hydroxylated monoclinic HfO2(-111) with terminal and bridging OH densities of 2.3 and 2.3 nm⁻² respectively, band of the bend of OH bonded to Hf (mixed with the torsion of OH bonded to Hf; 2 modes per cell) at the reacting site before the step Mo(CO)6 → Mo(CO)5* + CO, computational cell 1.3 nm² in area
functional: r2SCAN+rVV10
remark: such values missed their lab check in r2SCAN+rVV10; less sure, as it couples to atoms that were held
harmonic wavenumber (intensity-weighted mean): 704 cm-1
harmonic wavenumber with D in place of H: 552 cm-1

Et2O adsorbed on bare Cu(111), molecularly adsorbed at 1.14 per nm²
functional: rev-vdW-DF2
shortest bond from adsorbate O to surface Cu: 2.22 Å

(334)/[1-10] STGB in C11b WSi2
functional: DFT (r2SCAN)
shortest Si-Si distance: 2.37 Å
shortest Si-W distance: 2.40 Å
shortest W-W distance: 2.69 Å

silicon-I, substitutional Sn neighboring substitutional S, defect charge of +2
functional: DFT (r2SCAN)
remark: such values missed their lab check; one k-point can split like atoms by about 0.3 eV; the frozen core may make Si's shifts 10 to 20% too large
initial-state Si 2p binding-energy shift from the perfect crystal (mean over 3 atoms 3.0 Å from the defect's centre): 1.57 eV
initial-state Si 2p binding-energy shift from the perfect crystal (mean over 3 atoms 3.2 Å from the defect's centre): 0.57 eV
initial-state Si 2p binding-energy shift from the perfect crystal (mean over 5 atoms 4.0 Å from the defect's centre): 0.66 eV
initial-state Si 2p binding-energy shift from the perfect crystal (mean over 3 atoms 4.9 Å from the defect's centre, the lower in value of 2 sorts there): 0.49 eV
initial-state Si 2p binding-energy shift from the perfect crystal (mean over 3 atoms 4.9 Å from the defect's centre, the higher in value of 2 sorts there): 0.59 eV

alpha-germanium, substitutional As neighboring substitutional Al, at the measured lattice, charge 0, atom: Ge with 1 Al at 2.44 Å and 3 Ge at 2.44 to 2.45 Å, 2.4 Å from the defect
functional: PBEsol ΔSCF on r2SCAN geometries
remark: such values missed their lab check; one k-point can split like atoms by about 0.3 eV
core-level Ge 2p binding-energy shift (relative to the perfect crystal): -0.34 eV

a-InGaZnO4 at a low density of 4.75 g/cm³, O atom (bonded to 2 In and 1 Ga; to 2 In and 2 Ga without the defect; 1.58 Å from the defect) at interstitial H (charge -1; as a hydroxyl; nearest metals Ga at 2.4 Å, In at 2.5 Å, In at 2.6 Å, In at 2.8 Å and Ga at 3.0 Å)
functional: DFT (r2SCAN)
remark: such values missed their lab check; a learned potential made the glass; it may ionize in a larger cell; metals trap two of the electrons, and in HSE06 such forms are almost never as stable as charge +1
quadrupole coupling C_Q of ¹⁷O: 4.47 MHz
field-gradient asymmetry η: 0.57

RuO4 on CO-precovered Ru(0001) (5.9 CO/nm²), slab area 1.02 × 10⁻¹⁴ cm² per cell
functional: optB88-vdW//rev-vdW-DF2
remark: the same calculation in rev-vdW-DF2 missed its lab check on clean surfaces; a pose with a barely broken bond is lower; an adsorbed state may be short-lived; it may split as it lands; a ligand has nearly left the adsorbed molecule; it binds differently on the clean surface
change in adsorption energy from the clean surface (positive if weaker): 1.82 eV

α-cristobalite SiO2(101) surface with a single-silanol density of 4.9 nm⁻², reaction O-HfCl3* + H2S → O-HfCl2(SH)* + HCl (co-reactant's ligand exchange; following O-H* + HfCl4 → O-HfCl3* + HCl; the grafted Hf is bonded to one O and one OH of the surface), slab model with a 1.63 nm² lateral cell
functional: HSE06-D3(BJ)//r2SCAN+rVV10
remark: not checked against measurements
adsorption energy before reaction (negative if bound): -0.53 eV
reaction energy (from the separated reactants to the separated products): 0.59 eV
reaction energy (from the separated reactants to the separated products, at the best site found): 0.56 eV
reaction energy (from the separated reactants to the adsorbed products, before desorption): 0.38 eV
desorption energy of the gaseous product: 0.21 eV

N on O's site in amorphous Ga2O3, mean over sites
functional: hybrid DFT (HSE06)
remark: a learned potential made the glass; not checked against measurements, and a related check on crystals missed
reaction energy of filling the O vacancy (negative if favourable) (from ½N2, charge 0 when empty and -1 when filled, Fermi level at the conduction band minimum): -0.77 eV
reaction energy of filling the O vacancy (negative if favourable) (from ½N2, charge +2 when empty and -1 when filled, Fermi level at the conduction band minimum): -2.39 eV

the gas-phase ion-pair formation e⁻ + PtOF → PtF⁺ + O⁻ + e⁻
functional: B2GP-PLYP-D3(BJ)//ωB97X-D3(BJ)
remark: not checked against measurements; a ground state's spin is unsure
thermochemical threshold energy at 0 K: 12.91 eV

pašavaite (Pd3Pb2Te2), relaxed using the r2SCAN functional, a the shortest axis and b the longest
functional: hybrid DFT (HSE06)
product ρλ of resistivity and mean free path (constant mean free path, along a): 30.9 ×10⁻¹⁶ Ω m²
product ρλ of resistivity and mean free path (constant mean free path, along b): 29.2 ×10⁻¹⁶ Ω m²
product ρλ of resistivity and mean free path (constant mean free path, along c): 53.8 ×10⁻¹⁶ Ω m²
product ρλ of resistivity and mean free path (constant mean free path, from the conductivity's mean over directions): 35.2 ×10⁻¹⁶ Ω m²

dissociative electron attachment to gas-phase SnClBr3 yielding SnClBr2⁻ + Br
functional: r2SCAN-D4//ωB97X-D3(BJ)
remark: not checked against measurements
thermochemical threshold energy at 0 K: -1.01 eV

amorphous In-Ga-Zn-O (In:Ga:Zn = 4:1:1), In atom (neighbours O at 2.12, 2.14, 2.15 and 2.15 Å; H at 1.81 Å; nearest metal In at 3.17 Å; 1.81 Å from the defect) at interstitial H (charge -1; as H on metal; nearest metals In at 1.8 Å, In at 2.0 Å, In at 2.4 Å, In at 3.2 Å and In at 3.6 Å)
functional: DFT (r2SCAN)
remark: such values missed their lab check, which had only other elements; a learned potential made the glass; the structure isn't a minimum in HSE06; usually not the lowest form at this charge; includes a lasting rearrangement of the glass; the sign means little, as η is near 1
quadrupole coupling C_Q of ¹¹⁵In: 262 MHz
field-gradient asymmetry η: 0.97

CH3C(CH3)O(ads) on Ni(111)
functional: detailed balance with unit sticking on optB88-vdW//rev-vdW-DF2
remark: the same calculation in rev-vdW-DF2 missed its lab check on binding energies
log10 of the desorption rate constant in s⁻¹ (200 °C): 9.9
log10 of the desorption rate constant in s⁻¹ (300 °C): 11.3
log10 of the desorption rate constant in s⁻¹ (400 °C): 12.3

amorphous InZnO_x (In/Zn = 2/1), O atom (bonded to 3 In; 2.95 Å from the defect) at an O vacancy holding one H (charge +1; as H on metal; the missing O was bonded to 3 In; nearest metals In at 2.0 Å, In at 2.1 Å, In at 2.8 Å, In at 3.3 Å and In at 3.7 Å)
functional: LAK on r2SCAN geometries
remark: such values missed their lab check; a learned potential made the glass
quadrupole coupling C_Q of ¹⁷O: -5.28 MHz

capture of a free electron by vapor-phase Pt(OH)2 with dissociation to Pt(OH)⁻ + OH
functional: ωB97M-V//ωB97X-D3(BJ)
remark: not checked against measurements; a ground state's spin is unsure
thermochemical threshold energy at 0 K: 1.79 eV